ordered CdSe0.5S0.5 (P3m1, #156), temperature: 300, mass of: Se, mass: 127.6; Boltzmann equation in r²SCAN+rVV10, with Se's mass set to 127.6; average lattice thermal conductivity at 300 K (BTE, r2SCAN) with the atomic mass of one element changed: 4.93 W/mK; phonon thermal conductivity κph in the highest-κ direction at 300 K, from the Boltzmann equation with r2SCAN and a modified mass for one element: 5.21 W/mK; smallest principal component of the lattice thermal conductivity tensor at 300 K from the Boltzmann transport equation with r²SCAN and a modified mass for one element: 4.36 W/mK; κL,max/κL,min at 300 K (r²SCAN, BTE, mass of one element modified): 1.19; isotopically pure average lattice thermal conductivity at 300 K (r2SCAN, BTE, one element's mass changed): 5.03 W/mK; average frequency-normalised phonon broadening at 300 K from Boltzmann transport in r2SCAN with a modified mass for one element: 1.94 %
Nb6InSb (Pm-3, #200), (321) face; r²SCAN; surface energy per unit area: 2.11 J m⁻²
Ba3SbBO3 (P63/mmc), temperature: 900, bands: hse06, carriers: holes, doping: 19; strained cells' stresses (r²SCAN+rVV10); longitudinal elastic modulus (AMSET input): 89 GPa
weberite-type La3TaO7 (Cmcm); HSE06; volume: 15.0 Å³/atom